{"formula": "Si(100)-(2×1):H,NH2 with one of each on every dimer and all NH2 along the same edge of the row", "case": "Cl atom (bonded to Si; one of 2 alike) of intact adsorbed SiHCl3, adsorbed at an areal density of 0.85/nm²", "xc": "r2SCAN ΔSCF on r2SCAN+rVV10 geometries", "remark": "not checked against measurements", "Cl 2p3/2 core-level shift (CLS) from the line of Cl bound to Si in gas-phase SiHCl3 [eV]": -2.79, "Cl 2p3/2 BE shift, initial-state part (reference: Cl bonded to Si in gas-phase SiHCl3) [eV]": -1.32, "screening contribution to the Cl 2p3/2 binding energy shift with respect to Cl bound to Si in gaseous SiHCl3 [eV]": -1.47}
{"formula": "clean W(110) surface", "case": "Cl atom (in ClSi; bonded to Si) of reacted Si2Cl6 (split into ClSi (on W), Cl2Si (on W) and 3 × Cl (on W)), adsorbed at an areal density of 0.88/nm²", "xc": "RPBE ΔSCF on r2SCAN+rVV10 geometries", "remark": "not checked against measurements; other products may be lower", "Cl 2p3/2 core-level shift (CLS) from Cl bound to Si in gas-phase Si2Cl6 after conversion to the vacuum scale by adding the adsorbate-free surface's work function [eV]": -2.62}
{"formula": "surface of dried amorphous SiO2, with exposed Si atoms under strain and 1.4 free OH per square nanometre", "case": "Cl atom (bonded to Ta; one of 5 alike) of intact adsorbed TaCl5, adsorbed at an areal density of 0.69/nm²", "xc": "r2SCAN ΔSCF on r2SCAN+rVV10 geometries", "remark": "not checked against measurements; one small patch, and a learned potential made the glass; the surface is metastable, as it has a lower form; at best metastable, as a reacted form is lower; a bond of the surface opens", "shift in chlorine 2p3/2 binding energy from that of chlorine bonded to tantalum at a distance of 2.27 Å in TaCl5 vapour [eV]": -3.10, "initial-state part of the Cl 2p3/2 shift (relative to Cl bonded to Ta in gaseous TaCl5, 2.27 Å from its heavy neighbour) [eV]": -2.35, "final-state (screening) part of the Cl 2p3/2 shift (relative to Cl bonded to Ta in gaseous TaCl5, 2.27 Å from its heavy neighbour) [eV]": -0.75}
{"formula": "clean Ir(111) surface", "case": "Cl atom (in CH3Cl2Si; bonded to Si, and to Ir of the surface) of reacted SiMeCl3 (split into CH3Cl2Si (on Ir) and Cl (on Ir)), adsorbed at an areal density of 0.98/nm²", "xc": "PBEsol ΔSCF on r2SCAN+rVV10 geometries", "remark": "not checked against measurements; other products may be lower", "core-level Cl 2p3/2 binding-energy shift (relative to Cl bonded to Si in gaseous SiMeCl3, after adding the adsorbate-free surface's work function) [eV]": -1.79}
{"formula": "RuAl(110) (clean surface)", "case": "Cl atom (bonded to Ru of the surface) of intact adsorbed SOCl2, adsorbed at an areal density of 1.00/nm²", "xc": "PBEsol ΔSCF on r2SCAN+rVV10 geometries", "remark": "not checked against measurements; partly dissociated, with a bond stretched by over 18%; at best metastable, as a reacted form is lower", "Cl 2p3/2 core-level shift (CLS) from Cl bound to S in gas-phase SOCl2 after conversion to the vacuum scale by adding the adsorbate-free surface's work function [eV]": -3.68}
{"formula": "bare Ru(0001)", "case": "Cl atom (in Cl2MoO; bonded to Mo, and to Ru of the surface) of the adsorbed product of the step MoO2Cl2 → MoOCl2* + O*, coverage 0.99 per nm²", "xc": "PBEsol ΔSCF on r2SCAN+rVV10 geometries", "remark": "not checked against measurements; the product may have lower forms", "Cl 2p3/2 core-level shift (CLS) from Cl bound to Mo in gas-phase MoO2Cl2 after conversion to the vacuum scale by adding the adsorbate-free surface's work function [eV]": -2.48}
{"formula": "Al2O3 (amorphous, bare surface)", "case": "Cl atom (bonded to Hf, and to Al of the surface; one of 2 alike) of intact adsorbed HfCl4, adsorbed at an areal density of 0.90/nm²", "xc": "HSE06 ΔSCF on r2SCAN+rVV10 geometries", "remark": "not checked against measurements; one small patch, and a learned potential made the glass; at best metastable, as a reacted form is lower", "Cl 2p3/2 core-level shift (CLS) from the line of Cl bound to Hf in gas-phase HfCl4 [eV]": -0.73}
{"formula": "bare NiSi(010), in the setting Pnma, whose b is the shortest axis", "case": "Cl atom (bonded to Si of the surface; one of 2 alike) of reacted TaCl5 (split into Cl3Ta (on Ni and Si) and 2 × Cl (on Si)), coverage 0.89 per nm²", "xc": "RPBE ΔSCF on r2SCAN+rVV10 geometries", "remark": "not checked against measurements; the thin slab distorts; the surface is metastable, as it has a lower form; other products may be lower", "Cl 2p3/2 core-electron binding energy (CEBE) shift, with the work function of the surface without adsorbate added, vs. the mean CEBE of the inequivalent Cl atoms attached to Ta in an isolated TaCl5 molecule [eV]": -2.71}
{"formula": "hydroxylated β-Ga2O3(010) (5.8 terminal OH/nm², 5.8 bridging OH/nm²)", "case": "Cl atom (in Cl3Hf; bonded to Hf; accepting an H bond from O) of the adsorbed product of the step O-H* + HfCl4 → O-HfCl3* + HCl, adsorbed at an areal density of 0.73/nm²", "xc": "HSE06 ΔSCF on r2SCAN+rVV10 geometries", "remark": "not checked against measurements; the product may have lower forms", "Cl 2p3/2 core-level shift (CLS) from the line of Cl bound to Hf in gas-phase HfCl4 [eV]": -1.92}
{"formula": "TiN(100) (clean surface)", "case": "Cl atom (bonded to Si, and to Ti of the surface; one of 4 alike) of intact adsorbed SiCl4, adsorbed at an areal density of 0.86/nm²", "xc": "PBEsol ΔSCF on r2SCAN+rVV10 geometries", "remark": "not checked against measurements; at best metastable, as a reacted form is lower", "Cl 2p3/2 core-level shift (CLS) from Cl bound to Si in gas-phase SiCl4 after conversion to the vacuum scale by adding the adsorbate-free surface's work function [eV]": -4.24}
{"formula": "OH/H-terminated GaAs(110) (one OH on each top-layer Ga, one H on each top-layer As)", "case": "Cl atom (in ClMoO2; bonded to Mo) of the adsorbed product of the step O-H* + MoO2Cl2 → O-MoO2Cl* + HCl, adsorbed at an areal density of 0.74/nm²", "xc": "r2SCAN ΔSCF on r2SCAN+rVV10 geometries", "remark": "not checked against measurements; the surface is metastable, as it has a lower form; the product may have lower forms; less sure, as electrons probably drifted into a level that the hole pulls down", "Cl 2p3/2 core-level shift (CLS) from the line of Cl bound to Mo in gas-phase MoO2Cl2 [eV]": -2.03, "screening contribution to the Cl 2p3/2 binding energy shift with respect to Cl bound to Mo in gaseous MoO2Cl2 [eV]": -1.26}
{"formula": "bare CoSi2(111) slab whose topmost trilayer is Si–Co–Si", "case": "Cl atom (in Cl2W; bonded to W, and to Si of the surface) of reacted WCl5 (split into Cl2W (on Co and Si), 2 × Cl (on Si) and Cl (on Co and Si)), adsorbed at an areal density of 0.91/nm²", "xc": "PBEsol ΔSCF on r2SCAN+rVV10 geometries", "remark": "not checked against measurements; other products may be lower", "Cl 2p3/2 core-level shift (CLS) from Cl bound to H in gas-phase HCl after conversion to the vacuum scale by adding the adsorbate-free surface's work function [eV]": -3.51}
{"formula": "clean Rh(111) surface", "case": "Cl atom (bonded to B, and to Rh of the surface; one of 3 alike) of intact adsorbed BCl3, adsorbed at an areal density of 1.01/nm²", "xc": "PBEsol ΔSCF on r2SCAN+rVV10 geometries", "remark": "not checked against measurements; at best metastable, as a reacted form is lower", "Cl 2p3/2 core-level shift (CLS) from Cl bound to B in gas-phase BCl3 after conversion to the vacuum scale by adding the adsorbate-free surface's work function [eV]": -2.52}
{"formula": "NiAl(110) (clean surface)", "case": "Cl atom (bonded to Al and 2 Ni of the surface) of reacted WCl6 (split into Cl4W (on Al and Ni) and 2 × Cl (on Al and Ni)), adsorbed at an areal density of 1.08/nm²", "xc": "PBEsol ΔSCF on r2SCAN+rVV10 geometries", "remark": "not checked against measurements; other products may be lower", "Cl 2p3/2 core-level shift (CLS) from Cl bound to W in gas-phase WCl6 after conversion to the vacuum scale by adding the adsorbate-free surface's work function [eV]": -1.81}
{"formula": "TiSi2(001) (Strukturbericht C54, clean surface)", "case": "Cl atom (in Cl3Si; bonded to Si, and to Ti of the surface; one of 2 alike) of reacted SiCl4 (split into Cl3Si (on Si and Ti) and Cl (on Ti)), adsorbed at an areal density of 0.64/nm²", "xc": "r2SCAN ΔSCF on r2SCAN+rVV10 geometries", "remark": "not checked against measurements; the thin slab distorts; the surface is metastable, as it has a lower form; other products may be lower", "Cl 2p3/2 core-level shift (CLS) from Cl bound to Si in gas-phase SiCl4 after conversion to the vacuum scale by adding the adsorbate-free surface's work function [eV]": -2.76, "initial-state Cl 2p3/2 chemical shift referenced to Si-bonded Cl in the free SiCl4 molecule, after adding the surface's pre-adsorption work function [eV]": -0.05, "final-state relaxation contribution to the Cl 2p3/2 chemical shift from chlorine bonded to silicon in the free SiCl4 molecule, vacuum-referenced by adding the adsorbate-free surface's work function [eV]": -2.71}
{"formula": "surface-hydroxylated m-HfO2(-111) (2.3 OH_t and 2.3 OH_br per nm²)", "case": "Cl atom (in Cl4Ta; bonded to Ta; one of 2 alike) of the adsorbed product of the step O-H* + TaCl5 → O-TaCl4* + HCl, adsorbed at an areal density of 0.76/nm²", "xc": "r2SCAN ΔSCF on r2SCAN+rVV10 geometries", "remark": "not checked against measurements; the product may have lower forms", "Cl 2p3/2 core-level shift vs. the mean of the non-equivalent Ta-bonded Cl sites in gaseous TaCl5 [eV]": -2.34, "initial-state part of the Cl 2p3/2 shift (relative to Cl bonded to Ta in gaseous TaCl5, the mean over its unlike such atoms) [eV]": -1.41, "final-state (screening) part of the Cl 2p3/2 shift (relative to Cl bonded to Ta in gaseous TaCl5, the mean over its unlike such atoms) [eV]": -0.93}